DFT results

Task: estimate the r²SCAN+rVV10 result for Ce-substituted Pca2₁ Hf0.5Zr0.5O2, 6.25% of cation sites ((111) film at +1% biaxial strain, one quasi-random Hf15Zr15Ce2O64 cell, uniform polarization reversal with the polar and spacer layers swapping roles).
Answer: average displacement of the anions with respect to the cations 0.542 Å and effective charge of an anion over its travel -1.95 e

Q: What does PBE0-D3(BJ)//ωB97X-D3(BJ) give for the reactant complex of the gas-phase reaction Al(CH3CH(CH3)O)(CH3)2 + SiH(OSiH3)3 → AlH(CH3CH(CH3)O)(CH3) + Si(CH3)(OSiH3)3 (singlet; second reactant: a molecular model of a hydride; surface modeled: silica) (remark: not checked against measurements)?
A: The enthalpy relative to the separated reactants at 298 K is -98.5 kJ mol⁻¹.

Task: estimate the r²SCAN+rVV10//rev-vdW-DF2 result for the dissociation of star-shaped C4* into CCC* and C* on Si-terminated CoSi2(111) (star-C4: three bare carbon atoms around a fourth) (remark: not checked against measurements; the surface itself rearranges).
Answer: energy change of the surface reaction, each species adsorbed on its own 0.23 eV

Q: What does LC-ωPBE-D3(BJ)/SMD//B3LYP-D4 give for the reaction of Si(OSiH3)2F–OSiH3 (model compound for SiO2) with HF and the H3O⁺ ion that cleaves the Si–O linkage in water (3 further explicit waters, etchant at 1 mol/L, its parts already together, associative path) (remark: this method missed its lab check)?
A: The Gibbs free energy of activation ΔG‡ at 25 °C for the greatest climb from the reactants or any previously reached minimum is 68.9 kJ mol⁻¹ and the log₁₀(k_TST/s⁻¹) per bond (25 °C, [preassociated etchant] = 1 M) is 0.7.

Task: estimate the r²SCAN result for an O atom (bonded to 2 In, 1 Ga and 1 Zn; 3.47 Å from the defect) at interstitial H (charge +1; as a hydroxyl; nearest metals Ga at 2.4 Å, Ga at 2.7 Å, Zn at 2.7 Å, Ga at 2.8 Å and Ga at 3.2 Å) in amorphous InGaZnO4 (remark: not checked against measurements; a learned potential made the glass; includes a lasting rearrangement of the glass; without the cell's charged background, about 0.2 eV higher per unit of positive charge; with the core hole its sign may differ).
Answer: initial-state O 1s core-level binding energy shift relative to the O average in the defect-free film 0.03 eV and defect-induced initial-state shift in the O 1s binding energy of the same atom 0.32 eV

Q: What does transition-state theory on HSE06-D3(BJ)//r²SCAN+rVV10 give for the reaction Mo(MeCp)(CO)2(NO) → Mo(CO)2(NO)* + MeCp* (Mo(MeCp)(CO)2(NO) = dicarbonyl(methylcyclopentadienyl)(nitrosyl)molybdenum) on Cu2O(100) with 5.6 bridging OH per nm² (a model of copper's native oxide) (1.43 nm² cell, gas at 10 Pa) (remark: r2SCAN+rVV10 missed its lab check on sticking probabilities; the product can fall back, so it assumes a further step that takes 1 s; with estimated vibrations)?
A: The log10(r_net / s⁻¹) per site at 150 °C, competing reactions neglected is -21.4, the log10(r_net / s⁻¹) per site at 250 °C, competing reactions neglected is -20.2, the log10(r_net / s⁻¹) per site at 350 °C, competing reactions neglected is -19.3 and the log10(r_net / s⁻¹) per site at 450 °C, competing reactions neglected is -18.7.

Task: estimate the r²SCAN on HSE06 geometries result for an Al atom occupying a Sn lattice site in rutile SnO2 (P42/mnm, no. 136) (charge 0, spin 1/2, about C2v symmetry, nucleus: Sn with 6 O at 2.03 to 2.21 Å, 2.21 Å from the atom with the most spin, mean of 2 alike) (remark: the isotropic part lacks core polarization).
Answer: isotropic ¹¹⁹Sn hyperfine coupling constant A_iso 126 MHz and axial hyperfine parameter b(¹¹⁹Sn) in A∥ = a + 2b 5.94 MHz

Task: estimate the r²SCAN+rVV10 result for benzotriazole adsorbed on β-Si3N4(0001) with 6.0 NH2 and 6.0 NH per nm² (coverage 0.67 per nm², intact) (remark: not checked against measurements).
Answer: energy of adsorption, negative when adsorption is favorable -0.79 eV